Calculated properties

DFT (PBE) run on RuIr in P-6m2 (remark: doubtful) finished: energy per atom referenced to the P4/mmm structure = 5.01 meV atom⁻¹